Computed values

With DFT (r2SCAN), we obtain for the Ta$_{Hf}$ defect in ferroelectric orthorhombic hafnium(IV) oxide (overall spin moment 1 μB when the defect charge is -4, 0 μB when it is -5) (remark: an unsure charge correction; such values missed their lab check) a relaxation energy (charge -4, from the geometry of charge -5) of 0.71 eV, a Huang Rhys factor (charge -4, from the geometry of charge -5) of 22, an effective phonon energy (charge -4, along the -4/-5 configuration coordinate) of 23 meV, a relaxation energy (charge -5, from the geometry of charge -4) of 0.66 eV, a Huang Rhys factor (charge -5, from the geometry of charge -4) of 19 and an effective phonon energy (charge -5, along the -4/-5 configuration coordinate) of 24 meV. With B2GP-PLYP-D3(BJ)//ωB97X-D3(BJ), we obtain for gas-phase negative ion formation via e⁻ + CF$_2$BrCF$_2$Br → CF$_2$BrCF$_2$ + Br⁻ (parent molecule: 1,2-dibromotetrafluoroethane) (remark: not checked against measurements) a thermochemical threshold energy at 0 K of -0.48 eV. Calculations on interstitially incorporated Sb in amorphous Ta$_{36}$Si$_{14}$N$_{50}$ (relaxation started from the biggest holes in the network, averaged over sites) with DFT (r2SCAN) (remark: this method missed its lab check; a learned potential made the glass; the glass settled further at some sites; other atoms move most in some hops; single hops understate the barrier to diffusion) yield a barrier of the easiest single hop of 1.89 eV and a solution energy at the easiest hop's saddle (against bulk Sb) of 4.17 eV. With rev-vdW-DF2, we obtain for C2H5 adsorbed on Ir(211) (remark: this method missed its lab check) a formation energy (against CH4(g) and H2(g)) of 0.29 eV. With DFT-PBEsol, we obtain for wurtzite-structure Al$_{0.67}$Sc$_{0.33}$N with 50% of its cation sites occupied by Ga (unstressed, disorder represented by a single Ga$_{24}$Sc$_{16}$Al$_8$N$_{48}$ quasirandom cell) (remark: the same calculation in HSE06 missed its lab check) a calculated band gap (counting any defect levels) of 2.75 eV. With DFT-PBEsol, we obtain for hexagonal Li$_5$Ni$_3$N$_3$ (space group #189) (remark: not checked against measurements) a squared Drude plasma energy (along a) of 1.68 eV² and a squared Drude plasma energy (along c) of 72.3 eV². Calculations on the MnCl(CO)⁺ + CO + 2e⁻ channel in electron ionization of gas-phase MnCl(CO)$_2$ with CCSD(T)//ωB97X-D3(BJ) (remark: not checked against measurements) yield a thermochemical threshold energy at 0 K of 7.59 eV. With rev-vdW-DF2, we obtain for one chromium atom on an unsupported 1H-phase NbS$_2$ monolayer with one sulfur vacancy on the upper side (relaxed adsorption configuration, approached from below) (remark: the same calculation in r2SCAN+rVV10 missed its lab check) a height above the sheet's mid-plane of -2.14 Å. Calculations on the gas-phase dissociative ionization e⁻ + AlMe(NMe2) → Al(NMe2) + CH3⁺ + 2 e⁻ with PBE0-D3(BJ)//ωB97X-D3(BJ) (remark: not checked against measurements) yield a thermochemical threshold energy at 0 K of 11.74 eV. Calculations on the dissociative attachment process e + FeOBr → Br + FeO⁻ in the gas phase with B2GP-PLYP-D3(BJ)//ωB97X-D3(BJ) (remark: not checked against measurements) yield a thermochemical threshold energy at 0 K of 2.22 eV. Calculations on the Kr–W pair (neutral atoms, isolated) (different orbitals for different spins, lowest state found) with scalar-relativistic Hartree-Fock (remark: unlike r2SCAN's) yield a net number of unpaired spins (1.3 Å apart) of 4 and a net number of unpaired spins (2 Å apart) of 6. Calculations on an inhibitor layer of (dimethylamino)trimethylsilane (bound by SiMe3(NMe2) → SiMe3(NMe2)*) on amorphous Al2O3 with 7.2 F per nm² (1.11 nm² cell) with rev-vdW-DF2//r2SCAN+rVV10 (remark: r2SCAN+rVV10 missed its lab check on layers' densities and losses; one more molecule would fit; one patch of a glass that a learned potential made; the slab has a lower form) yield a reaction energy per added molecule (from 0 to 0.9 per nm²) of -1.76 eV and a reaction energy per added molecule (from 0.9 to 1.8 per nm²) of -0.44 eV.